In2AlGaSb4 (I-4) / r²SCAN (remark: doubtful: it includes the strain energy of another functional's geometry) / energy of mixing from InGaSb2 and InAlSb2 in the I-42d structure: 1.032 meV/atom